When the (010) surface of Sc2Zr3CoNi4Sn5 (C2) is calculated with DFT-r2SCAN, the surface energy is 1.6 J/m2.
We ran DFT-r2SCAN on the (101) surface of monoclinic La2Ni7Al3 (No. 10) (no spin) and found that its surface energy is 1.5 J/m2.
We ran DFT-r2SCAN on the (11-20) surface of rhombohedral InGaTe2 (No. 160) and found that its surface energy is 0.5 J/m2.
We ran DFT-r2SCAN on the (310) surface of orthorhombic HgZn2Si3As6 (No. 33) (remark: may be polar) and found that its surface energy is 0.6 J/m2.